First-principles data

compound & symmetry & system & method & remark & CBM effective mass [mₑ] \\
\hline
cadmium mercury fluoride Cd$_{2}$HgF$_{6}$ & Immm & -1% biaxial strain in the (100) plane & LDA & - & 0.35 \\
ordered CdSe$_{0.8}$Te$_{0.2}$ & I$\bar{4}$m2 & - & PBEsol+D3(BJ) & - & 0.05 \\
ZnGeN$_{2}$ & R3m & - & mBJ & doubtful: the gap is so narrow that the bands may be inverted & 0.14 \\
ordered Ba$_{0.8}$Ca$_{0.2}$O & I4/mmm & -1.6% biaxial strain in the (100) plane & PBE & - & 0.51 \\
scandium indium aluminum nitride Sc$_{2}$In$_{3}$AlN$_{6}$ & Fmmm & +1.5% shear strain between [010] and [001] & r2SCAN & - & 0.16 \\
yttrium scandium gallium nitride YSc$_{6}$GaN$_{8}$ & Pmm2 & - & PBE & doubtful: the gap is so narrow that the bands may be inverted & 0.26 \\
NaCrP$_{2}$S$_{7}$ & C2 & - & PBE & - & 0.76 \\
ordered Na$_{0.5}$Li$_{0.5}$AsSe$_{2}$ & Cm & +1% uniaxial strain along [010] & PBEsol & - & 0.13 \\